First-principles data

transition-state theory on RPBE with r²SCAN+rVV10's prefactor gives a single Pt adatom on Cu(110) under 3% of biaxial compression (remark: not checked against measurements; the adatom is metastable, as it's lower once it enters or rearranges the surface; the prefactor is assumed, and may be tenfold off; only a scale, as the barrier is under 3 kT) a single-path rate of place exchange between adatom and surface atom at 400 °C of 1.3e+11 s⁻¹.

hybrid DFT (HSE06) predicts that Be on Si's site next to interstitial F in 4H-SiC (P63mc) (4H polytype, charge 0, spin 1/2, on the hexagonal site of Si, about Cs symmetry, nucleus: C with 4 Si at 1.88 to 1.89 Å, 2.84 Å from the atom with the most spin) has an A_iso(¹³C) of 22.9 MHz, a ¹³C anisotropic hyperfine parameter b (A∥ = a + 2b) of 5.94 MHz, a N↑ − N↓ in the atom's Voronoi cell of 0.055 electrons, a s-orbital spin population in the atom's PAW sphere of 0.004 electrons and a spin-up minus spin-down p occupation in the atom's PAW sphere of 0.031 electrons.

DFT (r2SCAN) predicts that an O atom (bonded to 1 In, 2 Ga and 1 Zn; 2.76 Å from the defect) at an O vacancy holding one H (charge -1; as H on metal; the missing O was bonded to 2 In and 1 Ga; nearest metals In at 2.0 Å, In at 2.1 Å, Ga at 2.1 Å, Zn at 2.7 Å and Zn at 3.2 Å) in amorphous 2:1:1 indium-gallium-zinc oxide (remark: such values missed their lab check; a learned potential made the glass; it may ionize in a larger cell; metals trap two of the electrons, and in HSE06 such forms are almost never as stable as charge +1) has a C_Q(¹⁷O) of -2.68 MHz and a η (EFG) of 0.84.

hybrid DFT (HSE06) predicts that the N_O–Cu_Zn complex in ZnO (lowest-energy configuration for each charge state) (remark: not checked against measurements) has a change in charged-state formation energy at EF = VBM, q = -1, hydrostatic ΔV/V = -1.5% of 4 meV, a change in charged-state formation energy at EF = VBM, q = -1, hydrostatic ΔV/V = +1.5% of -7 meV, an E_form(ε_biax = -2%) − E_form(ε_biax = 0), (001) plane, q = -1, EF = EV of 38 meV, an E_form(ε_biax = +2%) − E_form(ε_biax = 0), (001) plane, q = -1, EF = EV of -44 meV, a strain-induced shift in formation energy for the lowest-energy defect orientation, uniaxial stress along [100], -1% strain, q = -1, EF = E_VBM of -12 meV and a strain-induced shift in formation energy for the lowest-energy defect orientation, uniaxial stress along [100], +1% strain, q = -1, EF = E_VBM of -23 meV.

one-shot HSE06 on r²SCAN+rVV10 orbitals and geometries gives a slab model of the orthorhombic Pca21 Hf0.5Zr0.5O2 (001) surface (free-standing, 3 cation layers) (P ∥ c, alternating Hf/Zr planes, 1 × (OH⁻ on the P+ face, H⁺ on the P− face) adsorbed per 26 Å²) (remark: not checked against measurements; the bare film is only metastable) an E(products) − E(reactants) per pair of charges put on the faces when the bare slab takes up H2O of -3.140 eV.

DFT (r2SCAN) gives a Ga atom (bonded to 5 O; 2.98 Å from the defect) at an O vacancy holding one H (charge -1; as H on metal; the missing O was bonded to 2 In and 1 Ga; nearest metals Ga at 1.9 Å, In at 2.1 Å, In at 2.3 Å, In at 3.2 Å and Ga at 3.3 Å) in amorphous ternary oxide containing indium and gallium in a mole ratio of 2 to 1 (remark: not checked against measurements; a learned potential made the glass; metals trap two of the electrons, and in HSE06 such forms are almost never as stable as charge +1; without the cell's charged background, about 0.2 eV higher per unit of positive charge; with the core hole its sign may differ) a Ga 1s binding energy shift in the initial-state approximation, relative to the Ga mean in the pristine film of -0.01 eV and a change in the atom's initial-state Ga 1s binding energy on introducing the defect of -0.27 eV.

ωB97M-V/SMD//B3LYP-D4 gives the second transition structure along the aqueous pathway for H3O⁺-assisted Al–O scission by HF in Al2O3 modeled as an AlCl2(H2O)-OAl(OH)2(H2O) cluster (3 further explicit waters, etchant at 1 mol/L, its parts already together, a path on which the metal first binds the new group; at this point: Al-O breaks) a Wiberg bond index (WBI) for the Al-O bond to the departing group of 0.08, a charge of the central Al in Knizia's intrinsic atomic orbital scheme of 1.26 e and a leaving-oxygen IAO charge of -0.91 e.

DFT (PBEsol) gives the S_i defect in fluorite CaF2 (most stable configuration on the diffusion path) (remark: a rival form or path lies close; not checked against measurements) a relaxation volume for q = +2, EF at the VBM of 29.4 Å^3 and a defect relaxation volume in charge state +2 at EF = E_CBM of 51.0 Å^3.

DFT (r2SCAN) gives silicon dangling bond with two Si neighbors and one O neighbor, near the interface between Si(001) and SiO2 (1.2 Å into the Si from interface 1, total charge 0, reaction: Si-Cl + H2O → Si-OH + HCl) (remark: one path at one site in one model; an end point may not be fully relaxed; only H's modes are counted; not checked against measurements) a forward-barrier shift from zero-point motion with hydrogen of -0.122 eV, a change in forward barrier height due to zero-point energy, deuterated of -0.086 eV, a ZPE(transition state) − ZPE(final state) for hydrogen of -0.021 eV, a ZPE(transition state) − ZPE(final state) for deuterium of -0.015 eV, a zero-point energy contribution to ΔE of reaction, with hydrogen of -0.101 eV and a ΔZPE of reaction for D of -0.071 eV.

HISS predicts that an O2_i molecule in a-In-Ga-Zn-O at an In:Ga:Zn atomic ratio of 2:1:2 (next to a void, where at charge 0 it settles as triplet-state O2, both O atoms lacking metal bonds, Fermi level at the bottom of the conduction band, O2 gas as the reference state) (remark: a learned potential made the glass; not checked against measurements, and a related check on crystals missed; without dispersion; one site in one model; includes a lasting rearrangement of the glass) has an E_form, charge state 0 of 1.23 eV.

DFT (PBEsol) gives phosphorus diffusion along the CSL heterointerface of Ir(111) and O-terminated low-quartz SiO2(0001) (near-coincidence 13:4 cell, rotated through 13.9°, SiO2 layer under -0.4% and -0.4% in-plane strain) (remark: the same calculation in r2SCAN missed its lab check; an idealized interface) an energy of substitutional P above the most favourable P configuration there of 1.33 eV.

rev-vdW-DF2 gives the Y_Mo-V_Se defect pair in a free-standing 2H-MoSe2 monolayer (remark: a lower bound, as the guest's own compounds aren't counted; not checked against measurements) a neutral defect formation energy under Mo-rich conditions, with μ_Y referenced to hcp Y of 1.47 eV and a neutral defect formation energy under Se-rich conditions, with μ_Y referenced to hcp Y of 0.54 eV.

DFT (r2SCAN) gives TiAl (P4/mmm, No. 123) (CuAu-type (L1₀), relaxed shear in the (001)[110] slip system) (remark: run without spin, though a magnetic state lies lower at the highest stress; past the first instability in r2SCAN) a minimum Ti–Al distance at maximum stress among atoms that are neighbors in the unstrained crystal of 2.74 Å, a longest Ti-Al distance at maximum stress among pairs that are neighbours in the undeformed lattice of 3.20 Å, a shortest Ti–Ti bond length at peak stress among bonds present in the unstrained crystal of 2.72 Å, a length of the longest original Ti–Ti bond at the stress maximum of 2.80 Å, a shortest Al–Al bond length at peak stress among bonds present in the unstrained crystal of 2.72 Å and a length of the longest original Al–Al bond at the stress maximum of 2.80 Å.

DFT (LDA) gives a (100)-oriented anatase TiO2/SiO2 superlattice (3 and 1 cation planes in turn, stress-free, space group Pmma, the ideal anatase cell's axes, single domain at 0 K and fixed strain) (remark: the same calculation in r2SCAN+rVV10 missed its lab check) a k value normal to the layers between fields of ±1 MV/cm of 29.4, an induced polarization P_ind (1 MV/cm, E ⊥ layers) of 2.51 μC cm⁻² and an out-of-plane ESD at 1 MV/cm of 1.25 J/cm³.

DFT (r2SCAN) gives an O atom (bonded to 2 Ga at 1.77 to 1.79 Å) in Ga2O3 with an amorphous structure (defect-free, melt-quenched sample 8) (remark: such values missed their lab check; a learned potential made the glass) a C_Q(¹⁷O) of -5.69 MHz and a η (EFG) of 0.22.

rev-vdW-DF2 predicts that the Zr(CH3)2* → Zr(CH3)* + CH3* step on Al-terminated D0₂₃ ZrAl3(110) (remark: this method puts whole depositions too far uphill) has a surface reaction energy ΔE, each adsorbate in its own cell of 0.49 eV.